Simulation summary

According to DFT-r2SCAN, Ba$_{2}$O$_{5}$V$_{2}$ [P4/mmm, tetragonal] has a density of states within about 0.4 eV of the Fermi level of 0.538 states/eV per atom. At the HISS level, a (100) film of Rh$_{3}$Sn$_{4}$ (around 12 Å in thickness) shows a work function of 4.26 eV. At the DFT-PBEsol level, CuN$_{18}$Ta$_{17}$ [R3m, rhombohedral] shows a density of states within about 0.4 eV of the Fermi level of 0.201 states/eV per atom. At the PBEsol+D3(BJ) level, AgBaO$_{6}$SbSr [I$\bar{4}$, tetragonal] shows a formation energy of -1.95 eV per atom. At the DFT-PBEsol level, CuIrPdTi (110) [F$\bar{4}$3m, cubic] (10.7-Å-thick slab) shows a work function of 4.73 eV. According to r2SCAN+SOC, a neutral vacancy on the Ir sublattice (site 2 of 4) in Ir$_{8}$Y$_{3}$Zr [Cm, monoclinic] (36 atoms/cell) (remark: doubtful: the average over energy may be far from the value at the Fermi level itself, and can even change the other way) has a density of states within about 0.4 eV of the Fermi level of 0.722 states/eV per atom. At the DFT-r2SCAN level, the (100) surface of TiNbGe [I4/mmm] (11.2 Å film) shows a density of states within about 0.2 eV of the Fermi level of 0.864 states/eV per atom. At the DFT-PBEsol level, Lu substituting for Sc in 2H-ScCuO2 [P63/mmc] (5.56% Lu) shows a calculated widest gap near the Fermi level of 2.349 eV and a calculated gap between filled and empty levels of 2.349 eV. In the lab, undoped ScCuO2 (phase not stated) shows a band gap of 3.5 eV. According to DFT-r2SCAN, neutral interstitial C in CrIr$_{5}$Mo$_{2}$ [Amm2, orthorhombic] (32 atoms/cell) has a density of states within about 0.4 eV of the Fermi level of 0.638 states/eV per atom. At the DFT-r2SCAN level, Ge replacing W in barium tungstate [C2/c, monoclinic] (1 out of 4) shows a substitution energy of 7.39 eV. According to DFT-r2SCAN, Hf replacing Ta (next to 2 Ta and 6 W) in Ta$_{3}$W$_{13}$ [Amm2, orthorhombic] (1 out of 6) has a lattice constant a of 6.386 Å, a lattice constant b of 9.026 Å, a lattice constant c of 9.041 Å, a mean distance from the doped site to its 8 nearest neighbours of 2.803 Å and a change in volume per atom of 0.367 %. At the DFT-PBEsol level, InPd$_{2}$ [C2/m, monoclinic] shows a density of states within about 0.2 eV of the Fermi level of 0.291 states/eV per atom, a shear modulus (Hill average) of 54.45 GPa, a Young's modulus (Hill average) of 146.5 GPa, a Poisson's ratio (Hill average) of 0.345, a longitudinal speed of sound in a polycrystal of 4.524 km/s and a transverse speed of sound in a polycrystal of 2.201 km/s. According to MACE-MPA-0 (machine-learned potential), BiCdSc [P4/nmm, tetragonal] has a volume of 26.3 Å³ per atom. According to DFT-r2SCAN, actinium oxychloride (100) [P4/nmm, tetragonal] (4.2-Å-thick slab) has a surface energy of 0.60 J/m². According to DFT-PBEsol, Ag substituting for Cd (site 1 of 2) in MgCdTe2 [P1] (1 in 8) has a calculated widest gap near the Fermi level of 1.373 eV and a calculated gap between filled and empty levels of 0.000 eV. At the DFT-HSE06 level, Ge$_{4}$Ni$_{2}$Zr$_{3}$ [C2/m, monoclinic] (remark: doubtful: it includes the strain energy of another functional's geometry) shows a formation energy of -0.76 eV per atom. At the DFT-PBEsol level, Pb replacing Nb in A15 IrNb$_{3}$ (1 out of 24) shows a density of states within about 0.4 eV of the Fermi level of 0.740 states/eV per atom. According to N12, the (11-20) surface of MnPdS2 [R-3m] (9.3 Å film) (remark: doubtful: it includes the strain energy of another functional's geometry) has a surface energy of 0.56 J/m². At the DFT-r2SCAN level, Au replacing Ir (site 2 of 4) in Ir$_{9}$Nb$_{2}$Rh [P4/mmm, tetragonal] (doped with 2.78% gold) shows a lattice constant a of 3.882 Å, a lattice constant c of 11.67 Å, a mean distance from the doped site to its 12 nearest neighbours of 2.794 Å and a change in volume per atom of 0.403 %. According to DFT-r2SCAN, the (001) surface of Ta5Nb6Pd [Immm] (20.6 Å film) has a density of states within about 0.2 eV of the Fermi level of 1.007 states/eV per atom. At the DFT-r2SCAN level, U$_2$RhC$_2$ [I4/mmm] (remark: doubtful) shows a volume of 15.2 Å³ per atom. According to DFT-PBEsol, Cd5ZnSe6 [P3m1] has a calculated widest gap near the Fermi level of 0.537 eV and a calculated gap between filled and empty levels of 0.537 eV. According to DFT-PBEsol, MnNi$_{5}$ (100) [Cmmm, orthorhombic] (7.0-Å-thick slab) has a density of states within about 0.2 eV of the Fermi level of 1.523 states/eV per atom and a largest spin moment on one atom of 3.743 μB. According to HISS, Hg$_{2}$Se$_{2}$Te$_{3}$Zn$_{3}$ (11$\bar{2}$0) [R3m, rhombohedral] (4.3-Å-thick slab) has a calculated band gap of 2.79 eV.